KCrP2Se5S2 (C2, monoclinic) / r2SCAN+rVV10 / magnetization M: 0.00 Bohr magnetons per atom
Hf4FeCu (P4/mmm, tetragonal) / DFT (r2SCAN) / magnetization M: 0.00 Bohr magnetons per atom
Mn2Co6C (Fm-3m, cubic) / DFT (r2SCAN) / magnetization M: 1.57 Bohr magnetons per atom
CrMnPd4Ga2 (P4/mmm, tetragonal) / DFT (r2SCAN) / magnetization M: 0.05 Bohr magnetons per atom
ThCoAs (P-3m1) / DFT (r2SCAN) / magnetization M: 0.00 Bohr magnetons per atom
Cs2NpF6 (P-3m1) / DFT (r2SCAN) / magnetization M: 0.00 Bohr magnetons per atom
Tl2FeSnF6 (Pmmn) / r2SCAN+U / magnetization M: 0.00 Bohr magnetons per atom
KBa2Ni2F9 (R3m, rhombohedral) / r2SCAN+U / magnetization M: 0.00 Bohr magnetons per atom
Ba8AuP5 (I-4) / r2SCAN+rVV10 / magnetization M: 0.00 Bohr magnetons per atom
NiP2O7 (P-1) / r2SCAN+U / magnetization M: 0.40 Bohr magnetons per atom
FeIr2Pd (R3m, rhombohedral) / DFT (r2SCAN) / magnetization M: 0.00 Bohr magnetons per atom
HfZrMo (I4mm, tetragonal) / DFT (r2SCAN) / magnetization M: 0.23 Bohr magnetons per atom
HgV4Te8 (F-43m, cubic) / r2SCAN+rVV10 / magnetization M: 0.47 Bohr magnetons per atom
LaFeSi2 (P-1) / DFT (r2SCAN) / magnetization M: 0.00 Bohr magnetons per atom
MnCoSn4 (I422, tetragonal) / DFT (r2SCAN) / magnetization M: 0.00 Bohr magnetons per atom
EuBS3O12 (C2/c) / DFT (r2SCAN) / magnetization M: 0.35 Bohr magnetons per atom
Tl3Ce3TiS8 (R-3m) / r2SCAN+rVV10 / magnetization M: 0.07 Bohr magnetons per atom
NiPt3 (P63/mmc, hexagonal) / DFT (r2SCAN) / magnetization M: 0.00 Bohr magnetons per atom
Li3Mg2NpO6 (C2/m, monoclinic) / DFT (r2SCAN) / magnetization M: 0.17 Bohr magnetons per atom
CaCoN3 (C2/m, monoclinic) / DFT (r2SCAN) / magnetization M: 0.00 Bohr magnetons per atom
Na3InCr2Se6 (C2/m, monoclinic) / DFT (r2SCAN) / magnetization M: 0.50 Bohr magnetons per atom
Li2PaGeSe4 (P2/m, monoclinic) / DFT (r2SCAN) / magnetization M: 0.12 Bohr magnetons per atom
ZrFeIr4Zn2 (P4/mmm, tetragonal) / DFT (r2SCAN) / magnetization M: 0.53 Bohr magnetons per atom
LaV4Fe8 (I4/mmm, tetragonal) / DFT (r2SCAN) / magnetization M: 0.84 Bohr magnetons per atom